{"formula": "DyNaO₂", "sg": "C2/c, #15", "xc": "r2SCAN+rVV10, without spin-orbit coupling, averaged at 300 K, over all directions", "average hole effective mass [m0]": 3.71}
{"formula": "AlHfNi", "sg": "Imma, #74", "case": "(121) facet, NM calculation", "xc": "r2SCAN", "specific surface energy [J/m2]": 2.17}